First-principles data

| formula | symmetry | theory | D(E) averaged from about 0.4 eV below to about 0.4 eV above EF [states/eV per atom] |
|---|---|---|---|
| LaLuScAg3 | I4/mmm, No. 139 | DFT (PBEsol) | 0.906 |